ordered Si₀.₅Ge₀.₂₅Sn₀.₂₅ (P-4m2) was studied in DFT (PBEsol), where its formation energy per atom equals 0.11 eV per atom. Within DFT (PBEsol), Nowotny–Juza LiZnN is found to have a VRH Poisson's ratio of 0.204, a polycrystalline longitudinal elastic wave velocity v_l of 7.079 km/s, a polycrystalline shear wave velocity of 4.315 km/s and an elastic Debye temperature θ_D of 668.5 K.